Calculated properties

[r²SCAN+rVV10] Hg₃IBr₅ (P31m, trigonal): calculated VBM–CBM gap = 1.9 eV